| Formula | Symmetry | Case | Functional | Remark | Result |
|---|---|---|---|---|---|
| BaSrPH | P6_3mc, hexagonal | - | DFT-PBEsol | - | lowest zone-centre optic mode frequency (negative when imaginary) 54.77 1/cm; average electronic part of the relative permittivity 6.508; n_avg (long-wavelength limit, mean over directions) 2.551; extraordinary minus ordinary refractive index 0.024 |
| In3AlSe6 | R3 | - | DFT (r2SCAN) | - | calculated E_gap 0.20 eV |
| BaSr5SSe3Te2 | Cm, monoclinic | - | r2SCAN+D4 | - | calculated E_gap 2.21 eV |
| CaPd2Zn2 | I4/mmm | - | hybrid DFT (HSE06) | - | lowest zone-centre optic mode frequency (negative when imaginary) 76.40 1/cm |
| Ni3Al | I4/mmm | - | MVS | - | near-Fermi-level density of states (DOS, window half-width ≈ 0.2 eV) 1.197 states/eV per atom; mean Fermi speed 1.939 10⁵ m/s |
| K2LiAlH6 | Fm-3m | at 4.5 GPa | r2SCAN+D3(BJ)-ATM | without LO-TO splitting | highest optical phonon frequency at Γ 1636 1/cm |
| Cs2ThBr5I | I4mm, tetragonal | +1.6% axial strain along [100] at fixed cross-section | DFT-PBEsol | - | calculated E_gap 3.63 eV |
| Sr4Zr3PbO12 | P-1 | - | mBEEF | - | CBM effective mass 0.47 m_e |
| HgCdZn2Se4 | Pmm2 | - | DFT-PBEsol | doubtful: the gap is so narrow that the bands may be inverted | harmonic average of the effective mass of holes over crystal directions 0.085 m_e |
| Fe2CoSi | F-43m | on the lattice of Fe2CoGe | DFT-PBEsol | - | near-Fermi-level density of states (DOS, window half-width ≈ 0.2 eV) 0.446 states/eV per atom; mean Fermi speed 3.841 10⁵ m/s; spin polarisation near the Fermi level 41.01 %; largest single-site spin moment (m_max) 2.678 μ_B |
| YSc2InN4 | P4/mmm, tetragonal | - | mBJ | - | CBM effective mass 0.26 m_e |
| LaInSe2 | R3m | - | rVV10 | - | formation energy from the elements -1.35 eV atom⁻¹ |
| Rb2NaGaI4 | P2/m, monoclinic | in the K2NaGaI4 lattice | DFT-PBEsol | - | calculated E_gap 2.74 eV |
| GdIr2Si2 | I4/mmm | +1% biaxial strain in the (001) plane | HSEsol | - | near-Fermi-level density of states (DOS, window half-width ≈ 0.4 eV) 0.245 states/eV per atom; largest single-site spin moment (m_max) 7.136 μ_B; E_strain 4.412 meV/atom; mean in-plane stress σ∥ (positive = tensile) 4.296 GPa |
| K2AuBr2Cl2 | Cmmm, orthorhombic | ε_biax = -1.5% in the (001) plane, all other strains zero | hybrid DFT (HSE06) | - | lowest zone-centre optic mode frequency (negative when imaginary) 45.52 1/cm |
| WS | P-6m2, hexagonal | - | DFT (LDA) | - | mean atomic volume 13.8 Å³/atom |
| V3Ru | Pm-3n, cubic | - | DFT-PBEsol | doubtful: the average over energy may be far from the value at the Fermi level itself, and can even change the other way | near-Fermi-level density of states (DOS, window half-width ≈ 0.2 eV) 0.809 states/eV per atom |
| ScInPbI6 | P312, trigonal | - | r2SCANh | - | calculated lowest direct bandgap 2.874 eV |
| NaBiZr2O6 | R3 | - | r2SCAN+D3(BJ)-ATM | - | static εr 33.3 |
| MgSnTe2 | R-3m, rhombohedral | - | PET-OMAD-S (machine-learned potential) | without LO-TO splitting | highest optical phonon frequency at Γ 242 1/cm |
| Ta4Rh | I4/m, tetragonal | - | hybrid DFT (HSE06) | - | formation energy from the elements -0.31 eV atom⁻¹ |
| BaTaNbO6 | Cm | -0.75% uniaxial strain along [001] | DFT (r2SCAN) | - | mean atomic volume 15.6 Å³/atom |
| PdPb2 | I4/mcm, tetragonal | - | r2SCAN+SOC | - | formation energy from the elements -0.19 eV atom⁻¹ |
| CaS | P6_3/mmc, hexagonal | +1% axial strain along [11-20] at fixed cross-section | DFT-PBEsol | - | E_strain 0.734 meV/atom; tension-positive uniaxial stress 1.048 GPa |